gas-phase dissociative ionization e⁻ + WOCl4(OMe2) → WOCl4⁺ + Me2O + 2 e⁻
functional: B2GP-PLYP-D3(BJ)//ωB97X-D3(BJ)
remark: not checked against measurements
thermodynamic threshold (T = 0 K): 11.12 eV

the gas-phase dissociative ionization e⁻ + SbMe2(NCO) → SbMe(NCO)⁺ + CH3 + 2 e⁻
functional: CCSD(T)//ωB97X-D3(BJ)
remark: not checked against measurements
thermodynamic threshold (T = 0 K): 10.28 eV

gas-phase ion-pair formation e⁻ + VO(OiPr)3 → VO(OiPr)2⁻ + OiPr⁺ (rearranged) + e⁻
functional: ωB97M-V//ωB97X-D3(BJ)
remark: not checked against measurements
thermodynamic threshold (T = 0 K): 7.75 eV

the gas-phase dissociative ionization e⁻ + MnO(OH) → MnO + OH⁺ + 2 e⁻
functional: B2GP-PLYP-D3(BJ)//ωB97X-D3(BJ)
remark: not checked against measurements
thermodynamic threshold (T = 0 K): 16.80 eV

gas-phase dissociative ionization e⁻ + NiPr2 → NiPr + iPr⁺ + 2 e⁻, parent molecule: diisopropylaminyl radical
functional: B2GP-PLYP-D3(BJ)//ωB97X-D3(BJ)
remark: not checked against measurements
thermodynamic threshold (T = 0 K): 10.33 eV

gas-phase ion-pair formation e⁻ + Zr(NMe2)(OH)3 → Zr(OH)3⁺ + NMe2⁻ + e⁻
functional: B2GP-PLYP-D3(BJ)//ωB97X-D3(BJ)
remark: not checked against measurements
thermodynamic threshold (T = 0 K): 9.63 eV

dissociative electron ionisation of an isolated SF<sub>5</sub>Cl molecule into SF<sub>5</sub>⁺, atomic chlorine and 2 outgoing electrons
functional: CCSD(T)//ωB97X-D3(BJ)
remark: not checked against measurements
thermodynamic threshold (T = 0 K): 12.07 eV

gas-phase dissociative electron attachment e⁻ + BMe2(NSi2H6) → BMe2⁻ + NSi2H6
functional: PBE0-D3(BJ)//ωB97X-D3(BJ)
remark: not checked against measurements
thermodynamic threshold (T = 0 K): 5.70 eV